- Sn2SBrCl (P2/c): DFT-HSE06 calculated min. direct gap 1.75 eV, calculated band-gap energy (incl. SOC) 1.38 eV, calculated lowest direct energy gap with spin–orbit effects 1.72 eV
- GeLa5Pd2 (I4/mcm, No. 140): DFT-r2SCAN μ_0M_s 0.020 T, spin polarization of the density of states at the Fermi level 11 %
- NdTl3 (Pm-3m, No. 221): DFT-r2SCAN D(E_F) with spin-orbit interaction 0.58 per eV per atom
- CoHf2N2 (I4/mmm, No. 139): DFT-r2SCAN E_f -1.55 eV/atom
- AgAu2 (P-3m1, No. 164): DFT-r2SCAN average partial charge on silver by Bader partitioning 0.26 e, average partial charge on gold by Bader partitioning -0.13 e
- C18H34MgN4O14 (P-1): r2SCAN+rVV10 energy offset between the first and second valence bands 0.14 eV
- LaO6SbSr2 (Fm-3m, No. 225): r2SCAN shifted to the HSE06 gap long-wavelength index of refraction 1.88, electronic part of the relative permittivity (ε_el) 3.55, real refractive index (589 nm) 1.92, Abbe value 41, optical absorption edge at 1 μm⁻¹ (direct transitions only) 6.04 eV, calculated excess of the optical onset over the energy gap 0.94 eV
- Pd2Pt3Sn2 (C2/m, No. 12): DFT-r2SCAN unscreened Drude plasma energy 5.48 eV, minimum unscreened plasma energy over polarizations 4.66 eV, −Re(ε)/Im(ε) at a wavelength of 633 nm 0.25, opaque-surface solar absorptance α_sol 37 %, luminous transmittance of a 10 nm thick film 25 %, spectral width of the indefinite-permittivity range 0.00 eV
- NbPd4Ti (Pmmm, No. 47): DFT-r2SCAN titanium electric field gradient (V_zz) 1.71 ×10²¹ V/m², asymmetry parameter η of the Ti EFG tensor 0.42, size of the Ti NMR quadrupolar coupling C_Q 10.2 MHz, frequency of the uppermost Ti NQR line 2.14 MHz, niobium electric field gradient (V_zz) -3.68 ×10²¹ V/m², asymmetry parameter η of the Nb EFG tensor 0.53
- Np2P2U3 (C2/m, No. 12): DFT-r2SCAN N_6d(E_F) of U in states/(eV·U atom) 0.24, N_5f(E_F) of U in states/(eV·U atom) 0.84, N_6d(E_F) of Np in states/(eV·Np atom) 0.10, N_5f(E_F) of Np in states/(eV·Np atom) 0.98, N_3p(E_F) of P in states/(eV·P atom) 0.055
- Cl6FeSnTl2 (P-1, No. 2): r2SCAN+U+rVV10 band center ε_5s − E_VBM of occupied Sn states -4.63 eV, 5p-projected electron count per Sn site in the occupied bands 1.3, 3p-projected electron count per Cl site in the occupied bands 5.5, band center ε_3p − E_VBM of occupied Cl states -2.84 eV
- CoLaY (Cm, No. 8): DFT-r2SCAN mean Bader atomic volume of lanthanum 29.6 Å^3, mean Bader atomic volume of yttrium 24.3 Å^3, mean Bader atomic volume of cobalt 26.5 Å^3
- Ge4InLa2Pd3 (P-4m2, No. 115): DFT-r2SCAN average partial charge on lanthanum by Bader partitioning 1.58 e, average partial charge on palladium by Bader partitioning -0.79 e, average partial charge on indium by Bader partitioning 0.30 e, average partial charge on germanium by Bader partitioning -0.27 e
- Ba9N12Nb2 (P-1, No. 2): DFT-r2SCAN hole effective mass m_h* at 11° to the [10−1] axis 6.9 m_e, hole effective mass m_h* at 22° to the [1−11] axis 18 m_e, hole mass m_h at 8° off the b-axis 30 m_e
- C7H12Ag3N3O6S (P-1): r2SCAN+rVV10 nearest-neighbour bond length d(Ag–O) 2.09 angstrom
- Co2GaScY (Imm2, No. 44): DFT-r2SCAN log-log slope of magnetic moment versus volume 3.36, bulk modulus under hydrostatic loading 93.6 GPa